Calculated properties

According to DFT (r2SCAN), SnO2 (P42/mnm) at a substitutional Mo doping level of 5.7×10²⁰/cm³ (2.08% of Sn positions) (regularly spaced neutral dopants, constrained to the pristine r2SCAN cell, no SO coupling) (remark: not checked against measurements; dopant states pin the Fermi level, so the carrier count is an estimate) has an E_F relative to the CB edge of 0.323 eV.